First-principles data

compound; system; theory; remark; In 1s XPS binding energy shift (initial-state approximation) referenced to the mean of all In sites in the defect-free film [eV]; initial-state In 1s core-level shift (CLS) from the same atom's binding energy in the pristine structure [eV]
InGaZnO₄ (amorphous, low density, 5.24 g/cm³); "In atom (with a share of the trapped electrons; neighbours O at 2.12, 2.12, 2.16 and 2.50 Å; nearest metal Zn at 2.69 Å; 1.7 Å from the defect) at an O vacancy holding one H (charge -1; as H on metal; the missing O was bonded to 2 In and 2 Zn; nearest metals In at 1.7 Å, Zn at 1.8 Å, In at 2.1 Å, Zn at 2.3 Å and Ga at 3.4 Å)"; DFT-r2SCAN; "not checked against measurements; a learned potential made the glass; it may ionize in a larger cell; metals trap two of the electrons, and in HSE06 such forms are almost never as stable as charge +1; without the cell's charged background, about 0.2 eV higher per unit of positive charge; with the core hole its sign may differ"; -0.23; 0.13